Computed values

At the DFT-r2SCAN level, GdMgAu (space group P6̄2m) shows a magnitude of C_Q(Mg) of 2.04 MHz and a frequency of the uppermost Mg NQR line of 0.594 MHz.
According to r2SCAN+rVV10, CsRb₂ZrCl₈ (space group P2/m) has a magnitude of C_Q(Rb) of 8.03 MHz, a frequency of the uppermost Rb NQR line of 4.15 MHz, an electric field gradient V_zz at Zr of 2.05 ×10²¹ V/m², a Zr-site field-gradient asymmetry parameter of 0.69, a magnitude of C_Q(Zr) of 8.74 MHz and a frequency of the uppermost Zr NQR line of 2.43 MHz.
According to DFT-r2SCAN, MgAg₆Zn₂ (space group C2/c) has a magnitude of C_Q(Zn) of 2.44 MHz and a frequency of the uppermost Zn NQR line of 0.661 MHz.
At the r2SCAN+rVV10 level, zirconium nitride bromide (space group R3̄m) shows a magnitude of C_Q(N) of 0.417 MHz, a frequency of the uppermost N NQR line of 0.312 MHz, an electric field gradient V_zz at Br of 7.67 ×10²¹ V/m², a Br-site field-gradient asymmetry parameter of 0.00, a magnitude of C_Q(Br) of 57.2 MHz and a frequency of the uppermost Br NQR line of 28.6 MHz.
According to DFT-r2SCAN, Ni₂PdPt₈ (space group C2/m) has a magnitude of C_Q(Pd) of 27.9 MHz and a frequency of the uppermost Pd NQR line of 7.99 MHz.
According to DFT-r2SCAN, MnIrPd₆ (space group Fm3̄m) has a magnitude of C_Q(Pd) of 40.9 MHz and a frequency of the uppermost Pd NQR line of 11.7 MHz.
According to DFT-r2SCAN, BaPdZnGa₂ (space group I4̄m2) has a magnitude of C_Q(Pd) of 162 MHz, a frequency of the uppermost Pd NQR line of 48.5 MHz, an electric field gradient V_zz at Ga of -3.16 ×10²¹ V/m², a Ga-site field-gradient asymmetry parameter of 0.73, a magnitude of C_Q(Ga) of 13.1 MHz and a frequency of the uppermost Ga NQR line of 7.09 MHz.
At the DFT-r2SCAN level, HfGaGe (space group Cmcm) shows a magnitude of C_Q(Ga) of 12.5 MHz, a frequency of the uppermost Ga NQR line of 6.39 MHz, an electric field gradient V_zz at Ge of 16.4 ×10²¹ V/m², a Ge-site field-gradient asymmetry parameter of 0.30, a magnitude of C_Q(Ge) of 77.6 MHz and a frequency of the uppermost Ge NQR line of 12.8 MHz.
At the DFT-r2SCAN level, SrCaAg₄ (space group Imm2) shows a magnitude of C_Q(Ca) of 0.181 MHz and a frequency of the uppermost Ca NQR line of 0.039 MHz.
According to DFT-r2SCAN, SrPt₂GaGe (space group P4/nmm) has a magnitude of C_Q(Ga) of 10.3 MHz, a frequency of the uppermost Ga NQR line of 5.16 MHz, an electric field gradient V_zz at Ge of -1.66 ×10²¹ V/m², a Ge-site field-gradient asymmetry parameter of 0.00, a magnitude of C_Q(Ge) of 7.85 MHz and a frequency of the uppermost Ge NQR line of 1.31 MHz.
At the r2SCAN+U level, TiVF₆ (space group R3̄) shows a magnitude of C_Q(V) of 0.187 MHz, a frequency of the uppermost V NQR line of 0.040 MHz, an electric field gradient V_zz at F of 8.24 ×10²¹ V/m² and a F-site field-gradient asymmetry parameter of 0.09.
At the DFT-r2SCAN level, KPdSn (space group C2/m) shows a magnitude of C_Q(Pd) of 103 MHz, a frequency of the uppermost Pd NQR line of 29.7 MHz, an electric field gradient V_zz at Sn of 5.93 ×10²¹ V/m² and a Sn-site field-gradient asymmetry parameter of 0.40.
According to DFT-r2SCAN, MgZrTeO6 (space group P-31c) has a magnitude of C_Q(O) of 6.52 MHz and a frequency of the uppermost O NQR line of 1.91 MHz.
According to r2SCAN+rVV10, r-boron nitride has a magnitude of C_Q(N) of 0.108 MHz and a frequency of the uppermost N NQR line of 0.081 MHz.
At the DFT-r2SCAN level, CaMgAu₂Ga (space group I4̄m2) shows a magnitude of C_Q(Mg) of 0.567 MHz, a frequency of the uppermost Mg NQR line of 0.170 MHz, an electric field gradient V_zz at Ga of -1.02 ×10²¹ V/m², a Ga-site field-gradient asymmetry parameter of 0.00, a magnitude of C_Q(Ga) of 4.23 MHz and a frequency of the uppermost Ga NQR line of 2.11 MHz.
According to DFT-r2SCAN, Sr₂Pd₃Zn₂ (space group C2/m) has a magnitude of C_Q(Zn) of 19.7 MHz and a frequency of the uppermost Zn NQR line of 5.77 MHz.
At the DFT-r2SCAN level, double perovskite Ca₂AlTaO₆ shows a magnitude of C_Q(Al) of 0.524 MHz, a frequency of the uppermost Al NQR line of 0.148 MHz, an electric field gradient V_zz at Ta of 2.45 ×10²¹ V/m², a Ta-site field-gradient asymmetry parameter of 0.94, a magnitude of C_Q(Ta) of 188 MHz and a frequency of the uppermost Ta NQR line of 36.4 MHz.
According to DFT-r2SCAN, RbAmO2 (space group P63/mmc) has a magnitude of C_Q(O) of 0.757 MHz and a frequency of the uppermost O NQR line of 0.227 MHz.
According to r2SCAN+rVV10, copper aluminum ditelluride (space group Pm) has a magnitude of C_Q(Al) of 0.957 MHz and a frequency of the uppermost Al NQR line of 0.278 MHz.
At the r2SCAN+U level, Ba₂NbWO₆ (space group Fm3̄m) shows a magnitude of C_Q(Nb) of 1.97 MHz, a frequency of the uppermost Nb NQR line of 0.328 MHz, an electric field gradient V_zz at W of -0.52 ×10²¹ V/m², a W-site field-gradient asymmetry parameter of 0.00, an electric field gradient V_zz at O of 3.20 ×10²¹ V/m² and an O-site field-gradient asymmetry parameter of 0.13.
At the r2SCAN+rVV10 level, Rb₂SrPbCl₆ (space group P2₁/c) shows a magnitude of C_Q(Sr) of 5.31 MHz, a frequency of the uppermost Sr NQR line of 0.844 MHz, an electric field gradient V_zz at Pb of -2.32 ×10²¹ V/m² and a Pb-site field-gradient asymmetry parameter of 0.89.
At the DFT-r2SCAN level, TaVAl₂ (space group I4/mmm) shows a magnitude of C_Q(V) of 5.96 MHz, a frequency of the uppermost V NQR line of 1.28 MHz, an electric field gradient V_zz at Al of -2.36 ×10²¹ V/m², an Al-site field-gradient asymmetry parameter of 0.00, a magnitude of C_Q(Al) of 8.37 MHz and a frequency of the uppermost Al NQR line of 2.51 MHz.
According to DFT-r2SCAN, CaCo₃Si₂ (space group P6/mmm) has a magnitude of C_Q(Co) of 53.6 MHz, a frequency of the uppermost Co NQR line of 11.4 MHz, an electric field gradient V_zz at Si of -4.08 ×10²¹ V/m² and a Si-site field-gradient asymmetry parameter of 0.02.
At the r2SCAN+rVV10 level, C₁₅H₁₄BrCuN₃O₂ (space group P1̄) shows a magnitude of C_Q(Br) of 145 MHz and a frequency of the uppermost Br NQR line of 78.8 MHz.